Computed values

We ran optB88-vdW//rev-vdW-DF2 on the reaction CHCHCCHCCH* + O* → CHCCHCCHC* + OH* on Rh(100) (remark: not checked against measurements) and found that its surface reaction energy ΔE, each adsorbate in its own cell is 0.07 eV.
When the gas-phase dissociative electron attachment e⁻ + YH(NMe2)2 → Y(NMe2)2 + H⁻ is calculated with B2GP-PLYP-D3(BJ)//ωB97X-D3(BJ) (remark: not checked against measurements), the thermochemical threshold E_th(0 K) is 2.45 eV.
We ran PBEsol on HSE06 geometries on a Rh dopant on a Sn site (RhSn) in rutile tin(IV) oxide (charge +1, spin 1, about D2h symmetry, nucleus: Sn with 6 O at 2.06 to 2.08 Å, 5.87 Å from the atom with the most spin, mean of 4 alike) (remark: the isotropic part lacks core polarization) and found that its a_iso(¹¹⁹Sn) is 2.78 MHz and its anisotropic part (A∥ − a)/2 of the ¹¹⁹Sn hyperfine interaction is -0.55 MHz.
We ran LAK on r2SCAN geometries on a Ga atom (with a share of the trapped electrons; neighbours O at 1.86, 1.91 and 1.98 Å; nearest metal In at 2.62 Å; 2.75 Å from the defect) at an O vacancy holding one H (charge -1; as H on metal; the missing O was bonded to 2 In and 1 Ga; nearest metals In at 1.9 Å, In at 2.0 Å, Ga at 2.8 Å, In at 3.4 Å and In at 3.4 Å) in amorphous oxide of In and Ga in the atomic ratio 2:1 (remark: such values missed their lab check; a learned potential made the glass; it may ionize in a larger cell; metals trap two of the electrons, and in HSE06 such forms are almost never as stable as charge +1; includes a lasting rearrangement of the glass) and found that its ⁷¹Ga QCC (C_Q) is 31.1 MHz and its EFG asymmetry parameter η is 0.65.
We ran HSE06+rVV10 on r2SCAN+rVV10 geometries on one Ca atom on free-standing monolayer 1T-PtSe2 with two Se vacancies, one in each face and as close as they can be (remark: not checked against measurements; leaving the opening costs more) and found that its activation energy for penetration of the sheet from the site where it lands is 1.24 eV.
We ran ωB97M-V/C-PCM//B3LYP-D4 on Si–O bond cleavage in Si(OSiH3)2(OCH3)-OSiH3 (a cluster model of SiO2) by H3PO4 in aqueous solution (microsolvated by 3 extra waters, 1 mol/L etchant, associative route) (remark: this method missed its lab check; the change with temperature is unreliable; a lower path may exist) and found that its log10 of the Eyring rate constant per bond (s⁻¹) at 80 °C and 1 M etchant is -0.2 and its log10 of the Eyring rate constant per bond (s⁻¹) at 160 °C and 1 M etchant is 0.2.
We ran HSE06-D3(BJ)//r2SCAN+rVV10 on the etch step (*Si)2(*SiH)CH + F2(g) → (*Si)(*SiH)CHF + *SiF (F2 breaking the C-Si back bond; C in place of the reacting Si atom) on (2×1) Si(100) with one hydrogen atom chemisorbed on each atom of the surface dimers (cell area 1.18 nm²) (remark: its k-points omit Γ, so the gap may be too wide) and found that its calculated pre-reaction bandgap of the thin slab with surface states is 2.08 eV, its HOMO level of the slab before the etch step (E_vac = 0) is -5.45 eV, its lowest unoccupied level of the slab relative to the vacuum level before reaction is -3.37 eV, its calculated post-step slab gap (thin slab, incl. surface states, free of gaseous products) is 2.28 eV, its position of the slab's highest occupied electronic level after the step and loss of any gaseous product (vacuum level set to zero) is -5.75 eV and its E_LUMO of the reacted slab (E_vac = 0, any gas product removed) is -3.47 eV.
We ran RPBE//rev-vdW-DF2 on the step H2O* + F* → HF* + OH* on Mo(321) with a preadsorbed F coverage of 10.8 nm⁻² (supercell area of 1.11 nm²) (remark: not checked against measurements) and found that its surface reaction energy ΔE, each adsorbate in its own cell is -0.13 eV.
When an In atom (bonded to 4 O and 1 H; to 5 O without the defect; 1.84 Å from the defect) at an O vacancy with one H 2.6 Å away (charge -1; as H on metal; the missing O was bonded to 2 In and 1 Zn; the metals nearest to the vacant site are Zn at 1.7 Å, In at 1.7 Å, In at 1.9 Å, In at 3.2 Å and Zn at 3.7 Å) in amorphous oxide of In and Zn in the atomic ratio 1:2 is calculated with r2SCAN (remark: such values missed their lab check, which had only other elements; a learned potential made the glass; metals trap two of the electrons, and in HSE06 such forms are almost never as stable as charge +1), the indium-115 quadrupolar coupling C_Q is -188 MHz and the EFG asymmetry parameter η is 0.55.
When a Ga atom (bonded to 5 O at 1.86 to 2.13 Å) in glassy Ga2O3 (pristine, quenched model 8) is calculated with LAK on r2SCAN geometries (remark: such values missed their lab check; a learned potential made the glass), the ⁷¹Ga QCC (C_Q) is -19.0 MHz.
We ran ωB97M-V//ωB97X-D3(BJ) on the gas-phase dissociative electron attachment e⁻ + SiCpF3 → SiCpF2⁻ + F (remark: not checked against measurements) and found that its thermochemical threshold E_th(0 K) is 4.63 eV.
We ran HSE06-D3(BJ)//r2SCAN+rVV10 with a ωB97M-V cluster correction on the etch step (*O)3Si(OH) + HF(g) + NH3(g) → (*O)3SiF + H2O(g) + NH3(g) (HF replacing OH, with NH3 as the proton's relay) on α-quartz SiO2(10-10) with 7.6 vicinal silanols per nm² (1.31 nm² cell) (remark: r2SCAN+rVV10 missed its lab check on barriers; a higher saddle may lie on the way; the saddle covers only a later part of the step; the saddle covers only part of the step) and found that its backward activation energy E_a,b (adsorbed products as reference) is 0.72 eV.
We ran LAK on r2SCAN geometries on an In atom (bonded to 5 O at 2.06 to 2.26 Å) in amorphous indium gallium zinc oxide with an atomic ratio of In:Ga:Zn = 4:1:1 (pristine, quenched model 5) (remark: such values missed their lab check, which had only other elements; a learned potential made the glass) and found that its indium-115 quadrupolar coupling C_Q is 153 MHz.
When a gain peak (mostly the symmetric N-H stretch of weakly hydrogen-bonded NH2 bonded to Si; the lower in wavenumber of 2 such) in the infrared difference spectrum (after less before, reacting groups only, field normal to the surface, 20 cm-1 line width) of the step N-H* + Mo(NtBu)2(NMe2)2 → N-Mo(NtBu)2(NMe2)* + HNMe2 on (0001) face of beta-Si3N4 carrying 6.0 NH2 sites and 6.0 NH sites per nm² (1.5 nm² surface cell) is calculated with r2SCAN+rVV10 (remark: not checked against measurements; the product may have lower forms), the gain in integrated IR intensity per cell, taken as that of one line of matching height is 12 km/mol.
We ran r2SCAN on an O atom (of a hydroxyl; neighbours Zn at 1.90 Å (which has 4 O), Zn at 2.18 Å (5 O), Zn at 2.30 Å (5 O); H at 0.972 Å; 0.97 Å from the defect) at interstitial H (charge -1; as a hydroxyl; nearest metals Zn at 2.4 Å, Zn at 2.7 Å, Zn at 2.7 Å, In at 2.8 Å and In at 2.9 Å) in amorphous oxide of In and Zn in the atomic ratio 2:1 (remark: not checked against measurements; a learned potential made the glass; it may ionize in a larger cell; metals trap two of the electrons, and in HSE06 such forms are almost never as stable as charge +1; includes a lasting rearrangement of the glass; without the cell's charged background, about 0.2 eV higher per unit of positive charge; with the core hole its sign may differ) and found that its O 1s XPS binding energy shift (initial-state approximation) referenced to the mean of all O sites in the defect-free film is 0.30 eV and its initial-state contribution to the O 1s binding energy shift, referenced to the same atom with no defect present is 0.43 eV.
We ran DD-RSH-CAM on Sn on As's site in Al2SbAs in P-4m2 (an ordered alloy) (remark: a charge may not be stable; this method missed its lab check) and found that its q_max (stable charge states) is 1 e.